DFT results

Within r2SCAN ΔSCF on r2SCAN+rVV10 geometries, a surface Ta atom (bonded to 3 N, and to N and F of the adsorbate; 0.3 Å above the adsorbate-free surface's top heavy atom) beside reacted NF3 (split into N (on Ta) and 3 × F (on Ta)) on structurally distorted (100)-oriented cubic TaN with a bare surface (coverage = 0.65/nm2) (remark: its lab check passed, but had no case like this; the thin slab distorts; the surface is metastable, as it has a lower form; the slab is probably too thin, so it may be 0.4 eV off; other products may be lower) is found to have a Ta 4f7/2 relative binding energy (substrate line set to zero) of 0.98 eV, an initial-state component of the Ta 4f7/2 binding energy shift with respect to the substrate line of 0.24 eV and a final-state (screening) contribution to the Ta 4f7/2 binding energy shift from the substrate line of 0.74 eV.